r2SCAN gives Ru_i at the 90° Shockley partial in Si (space group Fd3̄m) (Burgers vector 1/6⟨112⟩, line along ⟨110⟩, glide plane (111), core structure: glide set, with the double-period reconstruction, one defect per 15.4 Å of line) (remark: this method missed its lab check) a dislocation binding energy of the defect with charge 0, positive if attractive of 0.52 eV, a dislocation binding energy of the defect with charge +1, positive if attractive of 0.59 eV and a dislocation binding energy of the defect with charge -1, positive if attractive of 0.75 eV.
PBEsol on HSE06 geometries predicts that C replacing O paired with an interstitial H atom (C_O–Hᵢ) in ferroelectric orthorhombic HfO₂ (charge 0, spin 1/2, on the O site with 3 Hf at a mean 2.10 Å, about C1 symmetry, nucleus: O with 3 Hf at 2.03 to 2.18 Å, 2.78 Å from the atom with the most spin) (remark: this charge is never the stable one; the electron may be partly the host's own) has an isotropic ¹⁷O hyperfine constant A_iso of -8.60 MHz, an A_dip(¹⁷O) (A∥ = A_iso + 2A_dip) of -7.16 MHz, an oxygen-17 quadrupole coupling constant (QCC) of 1.22 MHz and a spin density integrated over the atom's Voronoi cell of 0.049 electrons.
HSE06 ΔSCF on r2SCAN+rVV10 geometries predicts that a surface O atom (bonded to 2 Ti, and to Si of the adsorbate; 0.1 Å above the adsorbate-free surface's top heavy atom) beside the adsorbed product of the step SiH3(NiPr2) → SiH3* + NiPr2* on clean rutile-TiO₂(110) slab (coverage 0.87 per nm²) (remark: its lab check passed, but had no case like this; the product may have lower forms) has an O 1s binding energy (referenced to the vacuum level of the adsorbate-free surface, calibrated to one measured line) of 536.89 eV and an EB(O 1s) − EB(substrate O 1s) of 0.75 eV.
r2SCAN+rVV10 gives a free-standing Hf₀.₅Zr₀.₅O₂ slab (parent phase: monoclinic P21/c, orientation: (1̄11), cation layers: 6) (Hf and Zr in alternate planes, with 2 H2O taken up on each face, doped with 2 La for Hf and 1 O vacancy per 44 Å² cell, dopants in the outermost cation layer at the face with the higher vacuum level before doping) (remark: not checked against measurements; includes a lasting rearrangement of the host) a ΔE_sol(La) (hex. La₂O₃ in, monoclinic HfO₂ out) of -0.174 eV per La.
r2SCAN+rVV10//rev-vdW-DF2 gives the surface reaction Ta(HCl)NCl₄* → TaNCl₄* + HCl* on the N termination of ε-phase TaN(101̄1) (remark: the same calculation in rev-vdW-DF2 missed its lab check; no saddle, as the path falls straight to the products; a reactant or product has no intact minimum; further bonds break past the saddle) a barrier along the proposed path, relative to the adsorbed reactant of 0.29 eV.
transition-state theory with Eckart tunneling on CCSD(T)//ωB97X-D3(BJ) predicts that the gas-phase protolysis PtCl2(CO)2 + CH3CH2OH → Pt(CH3CH2O)Cl(CO)2 + HCl (remark: the same calculation in ωB97M-V missed its lab check on rates; its basis overbinds saddles with such heavy atoms, so the barrier is probably too low) has a log10 k_HPL at 100 °C (k in cm³/molecule/s) of -28.3, a log10 k_HPL at 200 °C (k in cm³/molecule/s) of -25.5, a log10 k_HPL at 300 °C (k in cm³/molecule/s) of -23.7 and a log10 k_HPL at 400 °C (k in cm³/molecule/s) of -22.4.
harmonic transition-state theory on r2SCAN+rVV10//rev-vdW-DF2 gives the HCl* → Cl* + H* step on Si-terminated Mo₃Si(110) carrying a preadsorbed chlorine density of 8.9 per nm² (1.35 nm² cell) (remark: the same calculation in rev-vdW-DF2 missed its lab check on clean surfaces' barriers; the layer rearranges into a higher form than its reference, and a lower one may exist) a log₁₀ of the forward rate constant kf (s⁻¹) at 200 °C of -1.7, a log₁₀ of the forward rate constant kf (s⁻¹) at 300 °C of 0.5, a log₁₀ of the forward rate constant kf (s⁻¹) at 400 °C of 2.1, a log10 of the site-normalized backward rate constant in s⁻¹ at unit coverages, 300 °C of 2.6 and a common logarithm of the reaction probability per surface collision from the gas phase at 300 °C, layer blocking not included of -11.0.
transition-state theory on r2SCAN+rVV10 predicts that an isolated W adatom on Cu(111) whose top layer contains Al at a fraction of 1/4 (remark: not checked against measurements; functionals disagree on its spin; the added element's arrangement is assumed; the prefactor is assumed, and may be tenfold off) has a kex per path, adatom ↔ surface atom (T = 25 °C) of 0.40 s⁻¹, a kex per path, adatom ↔ surface atom (T = 100 °C) of 130 s⁻¹, a kex per path, adatom ↔ surface atom (T = 250 °C) of 95000 s⁻¹ and a kex per path, adatom ↔ surface atom (T = 400 °C) of 3.7e+06 s⁻¹.
HISS predicts that an N vacancy near the interface of HfO2 on GaN(0001) (0.9 Å into the GaN from interface 2, the N face, (000-1), of GaN against HfO2, at a site bonded to 3 Ga + 1 Hf, Fermi level at the VBM of GaN, against N2 molecules) (remark: one site in one model; not checked against measurements) has a ΔEf, charge state +1 of 0.59 eV, a ΔEf, charge state 0 of 3.93 eV, a ΔEf, charge state -1 of 7.02 eV, a ΔEf, charge state -2 of 11.34 eV and a ΔEf, charge state -3 of 15.18 eV.
transition-state theory on HSE06//r2SCAN+rVV10 predicts that a single chlorine adatom supported on monolayer HfS₂ in the 1T phase (remark: the same calculation in r2SCAN+rVV10 missed its lab check on barriers; the prefactor is assumed, and may be tenfold off) has a rate constant k_hop(25 °C) per path, easiest direction of 2.1e+09 s⁻¹, a rate constant k_hop(100 °C) per path, easiest direction of 1.3e+10 s⁻¹, a rate constant k_hop(250 °C) per path, easiest direction of 1.2e+11 s⁻¹ and a rate constant k_hop(400 °C) per path, easiest direction of 4.1e+11 s⁻¹.
HSE06 predicts that an O vacancy in amorphous In-Sn-Zn oxide (In:Sn:Zn = 1:1:1) (mean over sites) (remark: a learned potential made the glass; not checked against measurements; the RPA puts such levels lower in energy; leaves out sites that trap nothing, so probably too deep for the whole film; some of its traps are shallow in r2SCAN, and may ionise in a larger cell) has a (+2/0) CTL below the CBM of -0.41 eV, a trap depth below EC of the (+2/0) level, after any downhill migration hop in each charge state of -0.53 eV and an ε(+2/0) below the CBM, with both charge states at the same site of -0.10 eV.
LAK ΔSCF on r2SCAN geometries gives an O atom (neighbours Ga at 1.85 Å (which has 4 O), Ga at 1.87 Å (4 O), Ga at 1.91 Å (5 O); 2.41 Å from the defect) at an O vacancy (charge +2; the missing O was bonded to 1 In and 3 Ga; nearest metals Ga at 2.1 Å, Ga at 2.2 Å, Ga at 2.3 Å, In at 2.5 Å and Ga at 3.1 Å) in a-InGaZnO (In:Ga:Zn = 1:4:1) (remark: not checked against measurements; a learned potential made the glass; includes a lasting rearrangement of the glass; without the cell's charged background, about 0.2 eV higher per unit of positive charge) an O 1s XPS binding energy shift vs. the mean over O atoms in the defect-free film of 0.71 eV.
r2SCAN+rVV10 gives rutile TiO2 with 1 Mg for Ti and 1 W for Ti in 16 formula units (lowest arrangement found, stress-free, space group Fmm2) (remark: not checked against measurements) a calculated energy band gap of 2.28 eV.
LAK on r2SCAN geometries gives N-site-doped AlN (P63mc, [Te]/([Te]+[N]) = 2.78%, N_Te = 1.3×10²¹ cm⁻³) (periodic array of neutral dopants, at the undoped r2SCAN lattice, site symmetry m, no spin-orbit coupling) (remark: not checked against measurements; the valence band edge is ill-defined) a calculated second-lowest majority-spin in-gap impurity band, mean energy above the VBM of 3.78 eV, a calculated E_min − E_VBM of the second-lowest majority-spin impurity band in the gap of 3.64 eV, a calculated upper band edge of the second-lowest majority-spin defect band in the gap, relative to the valence band top of 3.85 eV, a fractional occupancy of the second-lowest impurity band in the band gap, majority spin of 100 %, a share on Te of the second-lowest majority-spin impurity band in the gap of 1 % and a projected weight on the tellurium dopant's neighbours of the second-lowest majority-spin impurity band in the band gap of 24 %.
PBEsol on rescaled r2SCAN geometries predicts that a suspended (100)-oriented film, 1.75 nm in thickness, of CoSi (space group P2₁3) (32 atomic layers, both faces Co/Si-terminated and cut 0.87 Å above the next Co/Si layer, with 5.2 N atoms/nm² adsorbed in an ordered layer on the top face) (remark: not checked against measurements) has an adsorption energy per N atom relative to ½ N₂ (negative = bound, no ZPE) of -0.01 eV.
r2SCAN predicts that cation-codoped polar orthorhombic ZrO₂ containing Y (6.25% of cation sites) and W (3.12% of cation sites) (stress-free, one quasi-random Zr29Y2WO64 cell, uniform polarization reversal through the tetragonal structure) (remark: not checked against measurements) has a ferroelectric switching energy barrier of 29.3 meV per formula unit, a ΔE between final and initial polarization states, E_final − E_initial, with dopants kept on their original sites of -5.7 meV per formula unit and a Ps = ΔP/2 along the c axis of 50.0 μC cm⁻².
r2SCAN gives O bound to the Si vacancy in ZrSi₂ (space group Cmcm) (the lowest of the inequivalent Si sites, O next to 1 Si and 2 Zr, including the vacancy's formation, O taken from O2 gas, removed Si referred to the pure element) (remark: not checked against measurements) an E_sol (no ZPE) of -1.72 eV and a heat of solution with zero-point correction of -1.69 eV.
ωB97M-V/SMD//B3LYP-D4 predicts that the wet-etch step in which aqueous NH₂OH, reacting through its O, breaks the In-O bond of In(OH)₂(H₂O)-OIn(OH)₂(H₂O) (cluster model for In₂O₃) (3 further explicit waters, etchant at 1 mol/L, a path on which the metal first binds the new group) (remark: this method missed its lab check; the change with temperature is unreliable; the metal has fewer neighbors than in many solids, so may react far more easily than its film; the metal may hold too few waters; ωB97M-V's barriers on metals are below measured ones; forms with a further bridge, which can be much lower, were left out) has a largest free energy barrier at 80 °C measured from the reactants or any preceding minimum of 42.2 kJ mol⁻¹ and a decadic logarithm of the Eyring–Polanyi rate per bond in s⁻¹ at 80 °C with etchant at 1 mol dm⁻³ of 6.6.
HSE06 predicts that P on the Ga site (P_Ga) in zinc-blende GaP (net spin 0 μB at charge +2 and 1 μB at charge +1) (remark: such barriers missed their lab check, and real ones can be far lower) has a ΔEb for hole capture, q = +1 (classical, from potential energy curves along the configuration coordinate) of 0.19 eV and a Marcus-theory energy barrier to hole capture, initial charge +1 of 0.30 eV.
r2SCAN on r2SCAN+rVV10 geometries gives an S atom (in HNiS; bonded to H and Ni; accepting an H bond from O) of the adsorbed product of the step O-Ni(C5H5)* + H2S → O-Ni(SH)* + CpH (earlier: NiCp2 binds at O-H and loses Cp as CpH) on hydroxylated α-cristobalite SiO₂(101) (single silanols, 4.9 OH/nm²) (coverage 0.61 per nm²) (remark: the product may have lower forms) a ground-state Bader charge of S of -0.34 e, a Bader charge on core-ionised S, counting the hole's positive charge of -0.23 e, a m_spin at the S site (ground state) of 0.14 Bohr magnetons, a S local magnetic moment (spin part, with core hole) of 0.03 Bohr magnetons and a Bader electrons gained by the adsorbate upon core-hole creation (overestimates the charge transfer) of 0.31.
r2SCAN on HSE06 geometries gives La replacing Zr paired with an interstitial H atom (La_Zr–Hᵢ) in zircon-type ZrSiO₄ (charge +1, spin 1/2, about C1 symmetry, nucleus: O with 1 Si at 1.67 Å and 2 Zr at 2.24 to 2.29 Å, 2.4 Å from the atom with the most spin) (remark: this charge is never the stable one; in a test radical the isotropic part was over 25% off the all-electron value) an isotropic ¹⁷O hyperfine constant A_iso of -52.2 MHz and an A_dip(¹⁷O) (A∥ = A_iso + 2A_dip) of -50.5 MHz.
rev-vdW-DF2 predicts that cyclo[CH₂CH₂CH₂CH₂CH₂] adsorbate on the Al-terminated (101̄1) surface of Ni₂Al₃ has a change in zero-point energy upon adsorption of -0.01 eV, a sum of net atomic Bader charges over the adsorbate of -0.10 e, an adsorbate-induced work function change, one adsorbate per 1.21 nm² of -0.23 eV and an ω_max of the adsorbate (harmonic) of 2995 cm^-1.
r2SCAN gives O trapped at a vacancy of Si in TaSi2 (space group P6222) (O next to 1 Si, including the vacancy's formation, O taken from H2O with release of H2, removed Si referred to the pure element) (remark: not checked against measurements) an E_sol (no ZPE) of 2.68 eV and a heat of solution with zero-point correction of 2.45 eV.
r2SCAN + T-matrix predicts that an interstitial Fe atom (Feᵢ) in α-Al₂O₃ (space group R3̄c) (charge +1, 3 unpaired electrons) (remark: not checked against measurements; the defect's scattering is probably a little low; a charged defect's resonance can depend on the cell's size; leaves out scattering by the defect's spin or reorientation) has a lowest phonon scattering resonance frequency (sharp or broad) from phase-shift analysis of 4.3 THz.